Formula, Theory, Remark, Result
the reaction W(C2H5)* → W* + C2H5* on W(110), rev-vdW-DF2, -, "breaking W-C bond distance at the TS 2.72 Å; ν_imag of the transition state (magnitude, slab frozen) 141 cm-1; net adsorbate charge at the transition state from Bader analysis -0.51 e; ZPE(TS) − ZPE(reactant state) -0.02 eV"
decomposition of surface-bound W(CH3) to W* and CH3* on Si-terminated tetragonal WSi2 (112), rev-vdW-DF2, the saddle has no imaginary mode on a rigid slab; an earlier saddle may be higher, breaking W-C bond distance at the TS 3.22 Å; net adsorbate charge at the transition state from Bader analysis -0.72 e; ZPE(TS) − ZPE(reactant state) 0.04 eV